| Formula | Space group | System | Theory | Remark | Result | measured |
|---|---|---|---|---|---|---|
| SiO2 | Pna21 | (010) surface, 10.6 Å film | DFT (PBEsol) | - | conduction band minimum below the vacuum level 4.26 eV | SiO2 (amorphous): electron affinity = 0.9 eV (298 K) |
| NiAs-type CrTe | P63/mmc | - | DFT (r2SCAN) | - | total magnetic moment per atom 1.95 μB/atom | saturation moment per atom = 1.15 μB (NiAs type) |
| WMo3S8 | Cm | - | r²SCAN+D3(BJ) | - | calculated direct band gap 1.642 eV | - |
| PbBr2 | P6_3mc | two-dimensional structure, layer count 3 | rev-vdW-DF2 | doubtful | conduction band minimum below the vacuum level 4.48 eV | - |
| WMoTe2S2 | - | two-dimensional structure | optB88-vdW | - | density of states within about 0.4 eV of the Fermi energy 0.261 states/eV per atom; mixing energy relative to isostructural WMoTe4 and WMoS4 sheets -72.93 meV atom⁻¹ | - |
| rock-salt TiN | Fm-3m | (110) surface, 10.5 Å film | MACE-MPA-0 (machine-learned potential) | - | E_surf 2.58 J/m² | - |
| CSi7 | R3m | - | DFT (PBEsol) | - | density of states within about 0.4 eV of the Fermi energy 0.097 states/eV per atom | - |
| Heusler TiFe2Sn | Fm-3m | neutral tin monovacancy (V_Sn), 32-site supercell | DFT (PBE) | - | average outward breathing displacement of the defect's nearest neighbours -0.116 Å; greatest distance moved by any host atom 0.116 Å | - |